Calculated properties

BEEF-vdW predicts that a Cr-on-vanadium substitution (next to 4 Ti and 4 V) in intermetallic TiV2Ir (space group F-43m, no. 216) (substitution level 1/16) has a density of states N(E) averaged over approximately EF ± 0.4 eV of 0.804 states/eV per atom.
AM05 gives a neutral vacancy on the C sublattice (next to 4 Nb and 2 Ti) in Ti5Nb3C2N6 (space group Pm, no. 6) (32-atom simulation cell) a density of states N(E) averaged over approximately EF ± 0.4 eV of 0.407 states/eV per atom.
HSE06 predicts that a neutral interstitial B atom in intermetallic Ti3Cu (space group Pm-3n, no. 223) (32-atom simulation cell) has a density of states N(E) averaged over approximately EF ± 0.4 eV of 0.662 states/eV per atom.
PBEsol predicts that a Zn-on-Ni substitution in intermetallic CoPt9Ni2 (space group P4/mmm, no. 123) (substitution level 1/8) has a density of states N(E) averaged over approximately EF ± 0.4 eV of 1.355 states/eV per atom, a spin polarisation in the vicinity of the Fermi level of -28.34 %, a net spin magnetization integrated over the cell of 17.21 Bohr magnetons and a largest local magnetic moment (spin contribution) of 2.001 Bohr magnetons.
r2SCAN gives Ba3Hf3As2P4 (space group P-1, no. 2) a density of states N(E) averaged over approximately EF ± 0.4 eV of 0.151 states/eV per atom, a Voigt–Reuss–Hill shear modulus of 46.74 GPa, a VRH Young's modulus of 115.8 GPa, an energy relative to the composition-weighted average of BaHfAs2 and BaHfP2 in their R-3m forms of 2.301 meV/atom, a Poisson's ratio (Voigt–Reuss–Hill average) of 0.239 and a longitudinal sound velocity vl (polycrystalline) of 4.511 km/s.
PBEsol predicts that a neutral vacancy on the Ba sublattice in barium cuprate (space group P3121, no. 152) (36-atom simulation cell) has a density of states N(E) averaged over approximately EF ± 0.4 eV of 0.606 states/eV per atom.
PBEsol predicts that a C-on-P substitution in hafnium iron phosphide (Hf4FeP) (space group P4/mcc, no. 124) (substitution level 1/4) has a density of states N(E) averaged over approximately EF ± 0.4 eV of 0.940 states/eV per atom.
mBEEF predicts that LaPd4Al3 (space group C2/m) has a density of states N(E) averaged over approximately EF ± 0.4 eV of 0.448 states/eV per atom.
HSE12s gives a Hf-on-Y substitution in LaYSeS (space group R3m, no. 160) (substitution level 1/7) a density of states N(E) averaged over approximately EF ± 0.4 eV of 0.372 states/eV per atom.
vdW-DF-cx gives zirconium iron arsenide (Zr6FeAs2) (space group P-62m, no. 189) a density of states N(E) averaged over approximately EF ± 0.4 eV of 0.898 states/eV per atom.
PBEsol gives Ag substituting for Pd in Au2PdSn (space group I-4m2) (1 in 8) (remark: doubtful) a density of states N(E) averaged over approximately EF ± 0.4 eV of 0.432 states/eV per atom.
HSE06 gives a Pd-on-Cu substitution in lanthanum copper oxide (LaCuO3) (space group Imma, no. 74) (substitution level 1/8) (remark: doubtful: the cells may differ in a second way, such as a distortion that only some of them made, so their differences needn't come from the stated change) a density of states N(E) averaged over approximately EF ± 0.4 eV of 0.067 states/eV per atom.
PBEsol gives a neutral Ir vacancy in Ir2ZnGa (space group Fm-3m) (32-atom cell) a density of states N(E) averaged over approximately EF ± 0.4 eV of 0.345 states/eV per atom.
optB88-vdW gives Bi substituting for Ir (site 1 of 2) in Ir2Si (space group Pnma) (1 in 16) a density of states N(E) averaged over approximately EF ± 0.4 eV of 0.532 states/eV per atom.
r²SCAN+SOC predicts that a Br-on-B substitution in FeB-type titanium monoboride (substitution level 1/16) has a density of states N(E) averaged over approximately EF ± 0.4 eV of 0.457 states/eV per atom.
rMS-RPBEl predicts that intermetallic Ti5Al3 (space group Fmmm, no. 69) has a density of states N(E) averaged over approximately EF ± 0.4 eV of 1.068 states/eV per atom.